Crystal	Symmetry	System	Functional	Remark	Result
aqueous equilibrium [Ge(OH)5]⁻ + C6H8O7 ⇌ [Ge(C6H5O7)(OH)2(H2O)]⁻ + 2 H2O	-	ligand, in any protonation state: citrate	ωB97M-V/C-PCM//B3LYP-D4 with no outer waters	not checked against measurements, and ωB97M-V/SMD's mean absolute error on binding constants is 8.1 log units	log10 of the equilibrium constant at 25 °C 13.8
SrTiO3 perovskite with 2 In on Ti sites and 1 oxygen vacancy per 8 f.u.	-	stress-free P1 structure, lowest-energy arrangement identified	HSE06 on r2SCAN+rVV10 geometries	not checked against measurements	calculated band gap 3.61 eV
antipolar Pbca phase of ZrO2 with Al substituted on 6.25% of the cation sites and 1.56% of the O sites vacant for charge compensation	-	in-plane cell vectors of the polar phase's (001) plane scaled by +3% biaxial strain, own orientation of lowest energy, one special quasi-random Zr30Al2O63 cell	DFT-LDA	not checked against measurements	energy relative to the monoclinic film 87.9 meV per formula unit
gas-phase ion-pair formation e⁻ + As(OEt)2 → As(OEt)⁻ + OEt⁺ (rearranged) + e⁻	-	-	r2SCAN-D4//ωB97X-D3(BJ)	not checked against measurements	thermochemical threshold energy at 0 K 8.43 eV
Hf(NMe2)4 adsorbed on Mo(110), with half a layer of O in threefold hollows (2×1)	-	coverage 0.89 × 10¹⁴ cm⁻², molecular state	rev-vdW-DF2	not checked against measurements; partly dissociated, with a bond stretched by over 18%; at best metastable, as a reacted form is lower in r2SCAN+rVV10	adsorption energy (negative if bound) -2.78 eV
bare (111) face of copper	-	reaction [C6H5S]* + HfCl4 → Cl* + [C6H5S]HfCl3 at a full inhibitor layer of benzenethiol (bound by PhSH → C6H5S* + ½ H2; 5.4 per nm²), cell footprint 1.48 nm²	r2SCAN+rVV10	not checked against measurements	reaction energy (from the separated reactants to the adsorbed products) 0.40 eV; reaction energy (from the separated reactants to the separated products) 0.98 eV
missing oxygen atom in a low-density amorphous InGaZnO4 network of 4.75 g/cm³	-	realization no. 5 of the 168-atom cell	r²SCAN	a learned potential made the glass; not checked against measurements; the RPA puts such levels lower in energy	transition level below conduction band (+2/0, between each charge's most stable site) 0.07 eV
SiHI3* on Si-terminated NiSi2(111)	-	-	rev-vdW-DF2	this method missed its lab check on binding energies	harmonic free energy of adsorption at 10 Pa (200 °C) 0.66 eV; harmonic free energy of adsorption at 10 Pa (300 °C) 0.93 eV; harmonic free energy of adsorption at 10 Pa (400 °C) 1.20 eV
the gas-phase dissociative ionization e⁻ + AlMe(SiH3) → AlMe⁺ + SiH3 + 2 e⁻	-	-	ωB97M-V//ωB97X-D3(BJ)	not checked against measurements	thermochemical threshold energy at 0 K 9.06 eV
bare (0001) face of ruthenium	-	reaction Hthd → thd* + H* (by O-H scission; Hthd = 2,2,6,6-tetramethyl-3,5-heptanedione (enol)), 1.57 nm² supercell, gas pressure 10 Pa	transition-state theory on rev-vdW-DF2//r2SCAN+rVV10	this method missed its lab check on sticking probabilities; with estimated vibrations	log10 of the rate constant of the reaction from the adsorbed state in s⁻¹ (250 °C) 8.1
amorphous Al2O3 surface with an OH density of 7.2 nm⁻²	-	reaction O-H* + Hf(NMe2)4 → O-Hf(NMe2)3* + HNMe2 (Hf(NMe2)4 = tetrakis(dimethylamido)hafnium) at a full inhibitor layer of ethanol (bound by EtOH + OH* → C2H5O* + H2O; 5.4 per nm²), less one molecule per cell,, 1.11 nm² supercell, gas pressure 10 Pa	transition-state theory on HSE06-D3(BJ)//r2SCAN+rVV10	not checked against measurements; from a constrained structure, not a true saddle; one patch of a glass that a learned potential made; the slab has a lower form; with estimated vibrations	log10 of the rate constant of the reaction from the adsorbed state in s⁻¹ (250 °C) -5.5
interstitial Zn atom in normal-density a-SiO2 generated by bond switching	-	q = +1, EF = Eg/2 above the VBM, average of the lowest-energy sites of all cells	DD-PBE0 on r2SCAN geometries	not checked against measurements; the glass is a bond-switching model	solution energy (against a free Zn atom) 0.17 eV
zinc blende AlAs	F-43m	N_{As}, defect conc. 1E20/cm³, charge 0	HSE06 (partly with r2SCAN force constants) + T-matrix and Boltzmann transport	the same calculation in r2SCAN missed its lab check	reduction of the lattice thermal conductivity at 300 K 52 %; added thermal resistivity at 300 K 11 m K/kW
adsorbed SiHOC(CF3)(CHC(CF3)(O)) on Rh(111)	-	-	r2SCAN+rVV10//rev-vdW-DF2	the same calculation in rev-vdW-DF2 missed its lab check; the slab's lower magnetic state isn't used	formation energy (against H2O(g), CH4(g), SiH4(g), HF(g) and H2(g)) 6.28 eV
F on O's site in amorphous In-Ga-Zn oxide (In:Ga:Zn = 1:4:1)	-	at an O site originally bonded to Zn at 1.96 Å, Zn at 1.98 Å, Ga at 2.02 Å, In at 2.17 Å, Fermi level at the conduction band minimum, against ½F2 and ½O2	HISS	a learned potential made the glass; not checked against measurements; one site in one model	formation energy (charge +1) -0.17 eV; formation energy (charge -1) -0.47 eV
cubic Y2O3	Ia-3	Pd_{i}	HSE	a lower state may be missing; less sure for a partly filled d or f shell; a charge may not be stable; the carriers may be the host's own; the host's gap may be too narrow; this method missed its lab check	transition level above valence band (-2/-3) 5.61 eV; transition level below conduction band (-2/-3) 0.04 eV
hexagonal GaN	-	As_{N}-Va_{Ga} complex, charge -2, spin 1/2, about Cs symmetry, nucleus: N with 3 Ga at 1.87 to 1.88 Å, 2.77 Å from the atom with the most spin, mean of 3 alike	HSE	-	isotropic ¹⁴N hyperfine coupling a 22.3 MHz; axial ¹⁴N hyperfine coupling b (A∥ = a + 2b) 5.89 MHz; quadrupole coupling eQVzz/h of ¹⁴N -1.62 MHz; field-gradient asymmetry η 0.11; net spin on the atom (in its Voronoi cell) 0.117 electrons; net s spin on the atom (in its PAW sphere) 0.009 electrons
monoclinic HfO2	P21/c	interstitial Fe, charge 0, spin 1, about C1 symmetry, nucleus: O with 3 Hf at 2.06 to 2.11 Å, 2.41 Å from the atom with the most spin	HSE	-	principal ¹⁷O hyperfine value (smallest in size) -8.58 MHz; principal ¹⁷O hyperfine value (middle in size) -9.13 MHz; principal ¹⁷O hyperfine value (largest in size) -15.0 MHz; core-polarization part of the isotropic ¹⁷O hyperfine coupling 1.32 MHz
surface decomposition of CH2CH* to CH2C* + H* on the Si termination of CoSi2(111)	-	-	harmonic transition-state theory on optB88-vdW//rev-vdW-DF2	the same calculation in rev-vdW-DF2 missed its lab check on barriers	log10 of the forward rate constant in s⁻¹ (200 °C) 2.7; log10 of the forward rate constant in s⁻¹ (300 °C) 4.7; log10 of the forward rate constant in s⁻¹ (400 °C) 6.1; log10 of the backward rate constant in s⁻¹ (300 °C, per site at unit coverages) 8.4
α-cristobalite SiO2(101) with 4.9 single silanols per nm²	-	Cl atom (in AlCl2; bonded to Al; accepting an H bond from O; one of 2 alike) of the adsorbed product of the step O-H* + AlCl3 → O-AlCl2* + HCl, coverage 0.61 per nm²	HSE06 ΔSCF on r2SCAN+rVV10 geometries	not checked against measurements; the product may have lower forms	core-level Cl 2p3/2 binding-energy shift (relative to Cl bonded to Al in gaseous AlCl3) -1.31 eV
gas-phase ion-pair formation e⁻ + NEt2 → CH3CH2NCH2⁺ + CH3⁻ + e⁻	-	parent molecule: diethylaminyl radical	ωB97M-V//ωB97X-D3(BJ)	not checked against measurements	thermochemical threshold energy at 0 K 9.82 eV
amorphous oxide of In and Zn in the atomic ratio 2:1	-	In atom (bonded to 6 O; 3.61 Å from the defect) at interstitial H (charge -1; as H on metal; nearest metals Zn at 1.6 Å, Zn at 1.7 Å, In at 3.0 Å, Zn at 3.3 Å and In at 3.4 Å)	LAK on r2SCAN geometries	such values missed their lab check, which had only other elements; a learned potential made the glass; usually not the lowest form at this charge	quadrupole coupling C_Q of ¹¹⁵In -227 MHz
polar orthorhombic Hf0.5Zr0.5O2 (space group 29) with cation-site Sb at 12.5% and compensating O vacancies on 3.12% of the O sublattice	-	relaxed lattice parameters and positions (zero stress), one Hf14Zr14Sb4O62 SQS, no configurational averaging	r²SCAN	-	mean static permittivity (at fixed strain) 32.6; static permittivity along the long axis a (at fixed strain) 24.5; static permittivity along b (at fixed strain) 30.3; static permittivity along the polar axis c (at fixed strain) 42.9
a-SiCN:H (39 at.% H, Si36N22C28H54)	-	reaction Si-C + H2O → Si-OH + H-C of one molecule with one Si-C bond, lowest obtained in a survey of bonds of the same type	r2SCAN on r2SCAN+rVV10 geometries	barely checked against measurements; the glass is a bond-switching model; probably about 0.2 eV too low, to judge by coupled cluster on molecules	transition-state energy (relative to the free gas and the empty glass) 0.69 eV
the Rh2Si-terminated MnP-type RhSi(101) / 7 atomic planes of N-terminated rock-salt TiN(111) / Rh2Si-terminated MnP-type RhSi(101) junction	-	listed from the bottom up, matched at 4:14:4 surface cells, strained by up to 3.8%, each crystal's close-packed rows turned from the last one's by 8° then 8°, the two leads aligned	r²SCAN	an idealized interface; a lower structure may exist	net Bader charge per area of the lower RhSi 7.3 e/nm²; net Bader charge per area of the TiN -15.0 e/nm²; net Bader charge per area of the upper RhSi 7.7 e/nm²
F on O's site in amorphous In-Ga-Zn oxide (In:Ga:Zn = 1:2:1)	-	at an O site originally bonded to Ga at 1.88 Å, Ga at 1.93 Å, Ga at 1.98 Å, Fermi level at the conduction band minimum, against ½F2 and ½O2	HSE06 (relaxed in HSE06)	a learned potential made the glass; not checked against measurements; one site in one model; includes a lasting rearrangement of the glass	formation energy (charge -1) 1.14 eV
lithium interstitial in amorphous SiBCN with 8% hydrogen	-	q = +1, EF = Eg/2 above the VBM, average of the lowest-energy sites of all cells	DD-PBE0 on r2SCAN geometries	not checked against measurements; the glass is a bond-switching model; the guest binds to a flaw of the glass in some cells; the glass settled further in some cells	solution energy (against a free Li atom) -3.19 eV
N(CH3)2* on Si-terminated Mo3Si(110)	-	-	rev-vdW-DF2	-	net Bader charge on the adsorbate -0.69 e; work function change on adsorption (one adsorbate per 1.35 nm²) -0.45 eV; highest harmonic wavenumber of the adsorbate 3018 cm-1
dissociative attachment process e + SiH3(NC4H8) → H⁻ + SiH2(NC4H8) in the gas phase	-	ligand: pyrrolidino	r2SCAN-D4//ωB97X-D3(BJ)	not checked against measurements	thermochemical threshold energy at 0 K 2.87 eV
gaseous [VH4]2	-	-	r2SCAN-D4//PBE0-D3(BJ)	a species has a lower, rearranged form	energy of the broken-symmetry singlet relative to the triplet 43.7 kJ/mol
ionizing collision of an electron with a free SnHI2 molecule producing SnHI + I⁺ + 2e	-	-	r2SCAN-D4//ωB97X-D3(BJ)	not checked against measurements	thermochemical threshold energy at 0 K 11.93 eV
Cl⁻ + MoCl4(NH2)⁺ ion-pair channel of gas-phase MoCl5(NH2) under electron impact	-	-	B2GP-PLYP-D3(BJ)//ωB97X-D3(BJ)	not checked against measurements	thermochemical threshold energy at 0 K 6.60 eV